Relaxed structures from a DFT study of Ga on Si's site at the C core of the Lomer edge dislocation in SiC (F-43m)

They can include metastable forms and reference structures, such as a clean host or a free molecule. Learned potentials proposed many of the starting structures, and made any amorphous part.

The defect in the dipole's cell (C280GaSi279, net moment 0.8 μB), relaxed in r2SCAN:
560
Lattice="15.3561 -15.482 -1.5404 15.3562 15.482 1.5401 0 0 12.3218" pbc="T T T"
C 23.544 -3.761 -0.077
Si 15.322 -13.817 0.001
C 16.974 -12.723 0
C 13.923 -12.648 0
Si 15.752 -9.396 0
Si 18.832 -9.441 0
Si 12.739 -9.322 0
Si 9.729 -9.211 0
C 20.432 -8.355 0
C 14.277 -8.266 0
C 17.315 -8.304 0
C 8.188 -8.197 0
C 11.271 -8.21 0
Si 6.649 -5.163 0
Si 9.726 -5.163 0
Si 12.735 -5.074 0
Si 15.732 -4.989 0
Si 18.827 -4.945 0.001
Si 21.983 -4.881 -0.01
Si 25.105 -4.881 -0.01
C 8.188 -4.178 0
C 5.178 -4.06 0.001
C 11.197 -4.06 0
C 14.162 -3.906 0
C 17.212 -3.859 0
C 20.338 -3.788 0.001
C 26.749 -3.789 0.002
Si 7.037 -1.041 0
Si 9.337 -1.041 0
Si 4.181 -0.676 0.001
Si 12.192 -0.675 0
Si 1.133 -0.58 0.001
Si 15.241 -0.58 0
Si 18.343 -0.511 0
Si 28.744 -0.511 0.002
Si 21.52 -0.36 0.007
Si 25.569 -0.36 0.008
C 15.078 -14.901 1.541
Si 14.08 -11.563 1.541
Si 17.128 -11.63 1.541
C 18.762 -10.561 1.541
C 15.668 -10.488 1.541
C 12.678 -10.376 1.54
Si 8.187 -7.185 1.54
Si 11.273 -7.189 1.54
Si 14.289 -7.197 1.54
Si 17.33 -7.191 1.54
Si 20.442 -7.199 1.54
Si 23.544 -7.204 1.54
C 6.64 -6.178 1.541
C 9.735 -6.178 1.54
C 12.778 -6.12 1.54
C 15.788 -6.082 1.54
C 18.868 -6.074 1.54
C 21.989 -6.038 1.54
Si 8.187 -3.176 1.54
Si 5.252 -3.018 1.541
Si 11.123 -3.018 1.54
Si 14.034 -2.821 1.54
Si 17.084 -2.756 1.54
Si 20.239 -2.65 1.54
Si 26.849 -2.651 1.541
Ga 23.545 -2.496 1.541
C 6.772 -2.049 1.541
C 9.603 -2.05 1.54
C 3.935 -1.757 1.541
C 12.44 -1.757 1.54
C 15.452 -1.666 1.54
C 18.531 -1.605 1.54
C 28.557 -1.606 1.541
C 21.651 -1.415 1.54
C 25.437 -1.415 1.541
Si 6.239 1.437 1.541
Si 10.135 1.437 1.54
Si 3.054 1.6 1.541
Si 13.32 1.601 1.54
Si 16.409 1.665 1.54
Si 19.428 1.761 1.54
Si 27.66 1.761 1.541
Si 22.255 2.076 1.54
Si 24.833 2.076 1.541
C 8.188 2.408 1.541
C 4.783 2.655 1.541
C 11.591 2.655 1.54
C 14.757 2.759 1.541
C 17.808 2.834 1.54
C 20.702 3.045 1.54
C 26.386 3.045 1.54
C 23.544 3.319 1.54
Si 6.624 5.947 1.54
Si 9.751 5.947 1.54
Si 12.899 6.041 1.541
Si 15.979 6.086 1.541
Si 18.992 6.16 1.54
Si 22.002 6.271 1.54
C 8.188 7.107 1.54
C 11.299 7.127 1.541
C 14.416 7.177 1.541
C 17.454 7.216 1.541
C 20.46 7.273 1.541
Si 18.996 10.409 1.541
Si 12.905 10.536 1.542
Si 15.998 10.493 1.541
C 14.519 11.623 1.542
C 17.569 11.576 1.541
Si 15.32 -13.818 3.082
C 16.973 -12.723 3.081
C 13.922 -12.647 3.083
Si 15.752 -9.396 3.081
Si 18.832 -9.441 3.08
Si 12.739 -9.322 3.081
Si 9.729 -9.21 3.081
C 20.432 -8.355 3.081
C 14.277 -8.266 3.08
C 17.315 -8.304 3.08
C 8.188 -8.197 3.081
C 11.271 -8.209 3.081
Si 6.649 -5.163 3.081
Si 9.726 -5.163 3.081
Si 12.735 -5.074 3.08
Si 15.733 -4.989 3.08
Si 18.827 -4.945 3.079
Si 21.983 -4.881 3.091
Si 25.105 -4.881 3.091
C 8.188 -4.178 3.081
C 5.178 -4.06 3.081
C 11.197 -4.06 3.08
C 14.162 -3.906 3.08
C 17.212 -3.859 3.08
C 20.338 -3.788 3.079
C 26.749 -3.789 3.08
Si 7.037 -1.041 3.081
Si 9.337 -1.041 3.08
Si 4.181 -0.676 3.081
Si 12.192 -0.675 3.08
Si 1.133 -0.58 3.081
Si 15.241 -0.58 3.08
Si 18.343 -0.511 3.079
Si 28.744 -0.511 3.081
Si 21.52 -0.36 3.073
Si 25.569 -0.36 3.074
C 5.901 0.378 3.081
C 10.473 0.378 3.08
C 2.805 0.517 3.081
C 13.569 0.518 3.08
C 16.653 0.582 3.081
C 19.74 0.69 3.088
C 27.348 0.69 3.089
C 22.725 1.065 3.081
C 24.363 1.065 3.082
Si 8.187 3.579 3.081
Si 4.911 3.763 3.081
Si 11.464 3.763 3.081
Si 14.602 3.852 3.081
Si 17.651 3.919 3.081
Si 20.608 4.095 3.08
Si 26.48 4.095 3.081
Si 23.544 4.282 3.081
C 6.597 4.782 3.081
C 9.778 4.782 3.081
C 12.969 4.921 3.081
C 16.063 4.994 3.081
C 19.054 5.106 3.081
C 22.013 5.267 3.081
C 25.075 5.267 3.081
Si 11.29 8.283 3.081
Si 14.402 8.291 3.081
Si 17.442 8.285 3.081
Si 20.458 8.294 3.081
C 9.742 9.444 3.081
C 12.863 9.407 3.081
C 15.943 9.399 3.081
C 18.953 9.362 3.081
Si 14.647 12.726 3.081
Si 17.696 12.661 3.081
C 16.279 13.815 3.081
C 23.544 -3.761 3.158
C 15.07 -14.904 4.621
Si 14.079 -11.563 4.622
Si 17.127 -11.631 4.621
C 18.761 -10.561 4.621
C 15.667 -10.488 4.621
C 12.678 -10.376 4.621
Si 8.187 -7.184 4.621
Si 11.273 -7.189 4.621
Si 14.289 -7.197 4.621
Si 17.329 -7.191 4.62
Si 20.437 -7.207 4.624
Si 23.544 -7.21 4.624
C 6.64 -6.177 4.621
C 9.735 -6.177 4.621
C 12.778 -6.119 4.62
C 15.787 -6.082 4.62
C 18.867 -6.075 4.62
C 21.981 -6.05 4.628
Si 8.187 -3.175 4.621
Si 5.25 -3.017 4.621
Si 11.124 -3.018 4.62
Si 14.038 -2.821 4.62
Si 17.095 -2.758 4.619
Si 20.258 -2.668 4.615
Si 26.83 -2.668 4.617
Si 23.545 -2.567 4.614
C 6.771 -2.05 4.621
C 9.604 -2.05 4.621
C 3.931 -1.758 4.621
C 12.443 -1.757 4.62
C 15.461 -1.667 4.62
C 18.554 -1.608 4.619
C 28.533 -1.609 4.621
C 21.765 -1.478 4.616
C 25.323 -1.479 4.617
Si 6.238 1.437 4.621
Si 10.135 1.437 4.621
Si 3.053 1.6 4.622
Si 13.321 1.6 4.621
Si 16.41 1.665 4.621
Si 19.428 1.762 4.622
Si 27.66 1.762 4.623
Si 22.254 2.078 4.618
Si 24.834 2.077 4.62
C 8.188 2.408 4.621
C 4.782 2.655 4.621
C 11.592 2.655 4.621
C 14.758 2.758 4.621
C 17.809 2.835 4.623
C 20.702 3.046 4.622
C 26.386 3.046 4.622
C 23.544 3.319 4.622
Si 6.624 5.947 4.621
Si 9.751 5.947 4.621
Si 12.899 6.041 4.621
Si 15.979 6.086 4.621
Si 18.992 6.161 4.621
Si 22.002 6.272 4.621
C 8.188 7.107 4.622
C 11.299 7.127 4.621
C 14.416 7.177 4.621
C 17.454 7.216 4.621
C 20.46 7.273 4.621
Si 18.996 10.409 4.621
Si 12.905 10.536 4.621
Si 15.998 10.493 4.622
C 14.519 11.623 4.621
C 17.569 11.576 4.621
Si 15.317 -13.82 6.162
C 13.918 -12.651 6.161
C 16.97 -12.725 6.161
Si 15.751 -9.396 6.161
Si 18.83 -9.443 6.162
Si 12.739 -9.321 6.161
Si 9.729 -9.21 6.161
C 20.43 -8.359 6.163
C 14.277 -8.265 6.161
C 17.315 -8.304 6.161
C 8.188 -8.196 6.161
C 11.271 -8.209 6.161
Si 6.648 -5.162 6.161
Si 9.726 -5.163 6.161
Si 12.735 -5.073 6.161
Si 15.733 -4.989 6.16
Si 18.824 -4.948 6.16
Si 21.97 -4.884 6.161
Si 25.119 -4.885 6.161
C 8.187 -4.178 6.161
C 5.178 -4.059 6.162
C 11.197 -4.059 6.161
C 14.164 -3.905 6.161
C 17.214 -3.859 6.16
C 20.339 -3.791 6.16
C 26.748 -3.791 6.161
C 23.544 -3.695 6.174
Si 7.037 -1.04 6.161
Si 9.337 -1.041 6.161
Si 4.179 -0.676 6.162
Si 12.194 -0.676 6.161
Si 1.128 -0.582 6.162
Si 15.246 -0.581 6.16
Si 18.353 -0.516 6.159
Si 28.734 -0.516 6.161
Si 21.55 -0.373 6.156
Si 25.538 -0.373 6.157
C 5.9 0.377 6.161
C 10.475 0.377 6.161
C 2.801 0.516 6.162
C 13.573 0.516 6.161
C 16.661 0.579 6.161
C 19.757 0.676 6.161
C 27.331 0.676 6.162
C 22.727 1.065 6.16
C 24.361 1.065 6.161
Si 8.187 3.579 6.161
Si 4.91 3.762 6.161
Si 11.465 3.762 6.161
Si 14.604 3.852 6.161
Si 17.652 3.919 6.162
Si 20.608 4.096 6.161
Si 26.48 4.096 6.162
Si 23.544 4.282 6.161
C 6.597 4.781 6.161
C 9.778 4.781 6.161
C 12.97 4.92 6.161
C 16.064 4.994 6.162
C 19.054 5.106 6.162
C 22.014 5.267 6.161
C 25.074 5.267 6.161
Si 11.294 8.275 6.165
Si 14.403 8.29 6.161
Si 17.442 8.285 6.162
Si 20.458 8.294 6.161
C 9.751 9.431 6.168
C 12.864 9.406 6.162
C 15.944 9.399 6.162
C 18.953 9.363 6.162
Si 14.636 12.724 6.161
Si 17.691 12.661 6.161
C 16.27 13.814 6.161
C 15.07 -14.904 7.702
Si 14.078 -11.563 7.701
Si 17.126 -11.631 7.701
C 18.76 -10.563 7.701
C 15.667 -10.488 7.7
C 12.677 -10.376 7.701
Si 8.187 -7.184 7.701
Si 11.273 -7.188 7.701
Si 14.289 -7.197 7.701
Si 17.328 -7.192 7.701
Si 20.437 -7.206 7.701
Si 23.544 -7.211 7.701
C 6.64 -6.177 7.702
C 9.735 -6.177 7.701
C 12.778 -6.119 7.701
C 15.788 -6.082 7.701
C 18.868 -6.075 7.701
C 21.987 -6.041 7.701
Si 8.187 -3.175 7.701
Si 5.25 -3.017 7.702
Si 11.124 -3.017 7.701
Si 14.04 -2.821 7.701
Si 17.097 -2.758 7.701
Si 20.258 -2.669 7.701
Si 26.83 -2.669 7.702
Si 23.545 -2.547 7.701
C 6.771 -2.05 7.702
C 9.604 -2.05 7.701
C 3.93 -1.758 7.702
C 12.444 -1.757 7.701
C 15.463 -1.668 7.701
C 18.558 -1.61 7.701
C 28.53 -1.61 7.702
C 21.77 -1.48 7.701
C 25.317 -1.48 7.702
Si 6.237 1.436 7.702
Si 10.136 1.436 7.701
Si 3.051 1.599 7.702
Si 13.323 1.599 7.701
Si 16.414 1.663 7.701
Si 19.436 1.756 7.701
Si 27.652 1.755 7.702
Si 22.255 2.078 7.7
Si 24.834 2.078 7.702
C 8.188 2.407 7.701
C 4.781 2.654 7.701
C 11.593 2.654 7.701
C 14.761 2.757 7.701
C 17.814 2.831 7.701
C 20.703 3.045 7.701
C 26.385 3.045 7.701
C 23.544 3.318 7.701
Si 6.623 5.944 7.702
Si 9.752 5.944 7.702
Si 12.901 6.038 7.702
Si 15.98 6.086 7.702
Si 18.992 6.161 7.701
Si 22.002 6.273 7.701
C 8.188 7.104 7.703
C 11.301 7.123 7.703
C 14.416 7.177 7.702
C 17.454 7.216 7.702
C 20.461 7.273 7.702
Si 18.995 10.409 7.702
Si 12.908 10.533 7.701
Si 15.998 10.493 7.702
C 14.517 11.623 7.702
C 17.567 11.576 7.702
Si 15.32 -13.818 9.242
C 16.972 -12.724 9.241
C 13.922 -12.647 9.239
Si 15.751 -9.396 9.241
Si 18.83 -9.444 9.24
Si 12.739 -9.322 9.241
Si 9.729 -9.21 9.241
C 20.43 -8.359 9.239
C 14.277 -8.266 9.241
C 17.315 -8.304 9.241
C 8.188 -8.197 9.241
C 11.271 -8.209 9.241
Si 6.648 -5.162 9.242
Si 9.726 -5.163 9.241
Si 12.735 -5.073 9.241
Si 15.733 -4.989 9.241
Si 18.824 -4.949 9.242
Si 21.97 -4.884 9.241
Si 25.119 -4.885 9.242
C 8.187 -4.178 9.242
C 5.178 -4.059 9.242
C 11.197 -4.059 9.241
C 14.164 -3.905 9.241
C 17.214 -3.859 9.241
C 20.339 -3.791 9.241
C 26.748 -3.791 9.242
C 23.544 -3.695 9.228
Si 7.037 -1.04 9.242
Si 9.337 -1.041 9.241
Si 4.179 -0.676 9.242
Si 12.194 -0.676 9.241
Si 1.128 -0.582 9.243
Si 15.246 -0.581 9.241
Si 18.353 -0.516 9.242
Si 28.734 -0.516 9.243
Si 21.55 -0.373 9.245
Si 25.538 -0.373 9.247
C 5.899 0.377 9.242
C 10.475 0.377 9.241
C 2.801 0.516 9.242
C 13.573 0.516 9.241
C 16.661 0.579 9.241
C 19.757 0.676 9.241
C 27.331 0.676 9.242
C 22.727 1.065 9.241
C 24.361 1.065 9.242
Si 8.187 3.577 9.242
Si 4.909 3.761 9.242
Si 11.466 3.761 9.241
Si 14.604 3.851 9.241
Si 17.653 3.919 9.24
Si 20.608 4.096 9.241
Si 26.48 4.096 9.242
Si 23.544 4.282 9.241
C 6.596 4.779 9.242
C 9.778 4.779 9.242
C 12.971 4.918 9.241
C 16.064 4.993 9.241
C 19.054 5.106 9.241
C 22.013 5.268 9.241
C 25.074 5.267 9.241
Si 11.295 8.275 9.242
Si 14.403 8.29 9.242
Si 17.442 8.285 9.242
Si 20.457 8.294 9.242
C 9.744 9.441 9.242
C 12.864 9.406 9.242
C 15.943 9.399 9.242
C 18.953 9.363 9.242
Si 14.634 12.723 9.242
Si 17.69 12.661 9.242
C 16.268 13.813 9.242
C 15.077 -14.901 10.782
Si 14.079 -11.563 10.781
Si 17.128 -11.63 10.782
C 18.762 -10.561 10.782
C 15.668 -10.488 10.781
C 12.678 -10.376 10.781
Si 8.187 -7.185 10.782
Si 11.273 -7.189 10.782
Si 14.289 -7.197 10.781
Si 17.328 -7.192 10.781
Si 20.437 -7.207 10.778
Si 23.544 -7.21 10.779
C 6.64 -6.178 10.782
C 9.735 -6.178 10.782
C 12.778 -6.12 10.781
C 15.787 -6.082 10.781
C 18.867 -6.075 10.781
C 21.981 -6.05 10.774
Si 8.187 -3.175 10.782
Si 5.25 -3.017 10.782
Si 11.124 -3.018 10.781
Si 14.039 -2.821 10.781
Si 17.095 -2.758 10.782
Si 20.258 -2.668 10.786
Si 26.83 -2.668 10.787
Si 23.545 -2.568 10.789
C 6.771 -2.05 10.782
C 9.603 -2.05 10.781
C 3.931 -1.758 10.783
C 12.443 -1.757 10.781
C 15.461 -1.667 10.782
C 18.554 -1.608 10.782
C 28.533 -1.609 10.783
C 21.765 -1.478 10.785
C 25.323 -1.479 10.786
Si 6.238 1.437 10.782
Si 10.136 1.437 10.782
Si 3.052 1.6 10.782
Si 13.321 1.6 10.781
Si 16.411 1.665 10.781
Si 19.428 1.762 10.779
Si 27.659 1.762 10.78
Si 22.254 2.077 10.782
Si 24.834 2.078 10.784
C 8.188 2.407 10.782
C 4.782 2.655 10.782
C 11.593 2.654 10.782
C 14.759 2.758 10.781
C 17.809 2.834 10.779
C 20.702 3.046 10.78
C 26.386 3.046 10.781
C 23.544 3.319 10.781
Si 6.623 5.944 10.781
Si 9.752 5.944 10.781
Si 12.901 6.038 10.781
Si 15.98 6.086 10.782
Si 18.992 6.16 10.781
Si 22.002 6.272 10.781
C 8.188 7.104 10.78
C 11.301 7.123 10.78
C 14.416 7.177 10.782
C 17.454 7.216 10.782
C 20.461 7.273 10.782
Si 18.995 10.409 10.782
Si 12.908 10.533 10.783
Si 15.998 10.493 10.783
C 14.517 11.623 10.783
C 17.567 11.576 10.782
C 5.901 0.377 12.322
C 10.473 0.378 12.322
C 2.805 0.517 12.323
C 13.57 0.517 12.322
C 16.654 0.581 12.321
C 19.74 0.69 12.314
C 27.348 0.69 12.315
C 22.725 1.065 12.32
C 24.363 1.065 12.321
Si 8.187 3.579 12.322
Si 4.91 3.762 12.322
Si 11.464 3.762 12.322
Si 14.603 3.852 12.322
Si 17.652 3.919 12.321
Si 20.608 4.095 12.321
Si 26.48 4.095 12.322
Si 23.544 4.282 12.322
C 6.597 4.781 12.322
C 9.778 4.781 12.322
C 12.969 4.92 12.322
C 16.064 4.993 12.322
C 19.054 5.106 12.322
C 22.013 5.267 12.322
C 25.074 5.267 12.322
Si 11.294 8.275 12.319
Si 14.403 8.29 12.323
Si 17.442 8.285 12.322
Si 20.458 8.294 12.322
C 9.751 9.431 12.315
C 12.864 9.406 12.323
C 15.944 9.399 12.323
C 18.953 9.362 12.322
Si 14.636 12.724 12.324
Si 17.691 12.661 12.323
C 16.27 13.814 12.323
